Calculated properties

We ran r²SCAN on NbAl3 in #139 (D022 structure, in tension along [110], other stresses relaxed) and found that its smallest niobium–aluminum separation at maximum stress between atoms that were neighbours at zero strain is 2.68 angstrom, its max. Nb-Al interatomic distance at max. stress (zero-strain neighbor list) is 3.25 angstrom, its minimum Al–Al distance at maximum stress among atoms that are neighbors in the unstrained crystal is 2.68 angstrom and its max. Al-Al interatomic distance at max. stress (zero-strain neighbor list) is 3.25 angstrom.